| Compound | Symmetry | Theory | Result |
|---|---|---|---|
| Zr3NiAl3Ge2 | P-62m | r²SCAN | Bader volume averaged over Zr sites 15.2 Å3; Bader volume averaged over Ni sites 23.7 Å3; Bader volume averaged over Al sites 10.3 Å3; Bader volume averaged over Ge sites 25.9 Å3 |
| Cd2CoBr6 | P-31m | r2SCAN+U+rVV10 shifted to the HSE06 gap | long-wavelength index of refraction 1.99; electronic part of the relative permittivity (ε_el) 3.97; refractive index n (λ = 589 nm) 2.05; zero-frequency electronic birefringence Δn(0) 0.048; 589 nm birefringence 0.053; Abbe number 25 |
| KZn2AsH2 | P21/m | r2SCAN shifted to the HSE06 gap | direct absorption edge (α = 1 μm⁻¹) 3.23 eV; theoretical absorption edge offset above E_g 0.51 eV; direct absorption edge (α = 10 μm⁻¹) 3.85 eV; α_dir(589 nm) 0.00 per μm; theoretical maximum power conversion efficiency of a 0.5 μm thick solar cell from direct absorption 2.7 % |
| La2PtSi | P21/m | r²SCAN | mean Bader charge on lanthanum atoms 1.44 e; mean Bader charge on platinum atoms -1.73 e; mean Bader charge on silicon atoms -1.14 e |
| ScFe6Ge6 | P6/mmm | r²SCAN | 4p orbital population per Ge atom (occupied states) 3.0; occupied Ge 4p band centre relative to E_F -4.19 eV |
| RbLaMgS3 | Cmcm | r2SCAN+rVV10 | cell volume per atom 28.9 Å^3/atom |
| Sc2Ti4In3C3 | C2/c | r²SCAN | formation energy per atom -0.75 eV per atom |
| Sc6Sb5As | C2/m | r²SCAN | theoretical band gap in the presence of spin-orbit coupling 0.00 eV |